Simulation summary

Calculations on the reaction O-Sb(OEt)2* + Se(SiMe3)2 → O-Sb(OEt)(Se(SiMe3))* + SiMe3(OEt) (ligand swap with a co-reactant; following O-H* + Sb(OEt)3 → O-Sb(OEt)2* + EtOH; the grafted Sb is bonded to one O of the surface) on α-cristobalite SiO2(101) with 4.9 single silanols per nm² (1.63 nm² cell) with r²SCAN+rVV10 yield a formed Sb-Se bond length in the final state (FS) of 2.54 angstrom.